Calculated properties

HSE06 ΔSCF on r2SCAN geometries predicts that an O atom (neighbours Ga at 1.85 Å (which has 4 O), Zn at 2.04 Å (3 O), Zn at 2.05 Å (5 O), In at 2.14 Å (5 O)) in InGaZnO4 in a low-density amorphous state at 5.53 g/cm³ (defect-free quenched configuration #3) (remark: not checked against measurements; a learned potential made the glass) has a ΔEB(O 1s) with respect to the pristine-film O average of 0.63 eV.